Calculated properties

## NbGeTe4 in Cmc21
rVV10 results
volume: 29.3 Å³/atom

## γ-Ti3O5 in C2/c, Si substituting for O (site 1 of 3), 1 in 20
GFN1-xTB (tight binding) results
density of states within about 0.4 eV of the Fermi level: 1.584 states/eV per atom

## AgYCa2 in P4mm
optB88-vdW results
density of states within about 0.2 eV of the Fermi level: 1.099 states/eV per atom
mean Fermi velocity: 2.505 10⁵ m/s

## Sn3Ge7Si2 in C2
optB88-vdW results
density of states within about 0.4 eV of the Fermi level: 0.069 states/eV per atom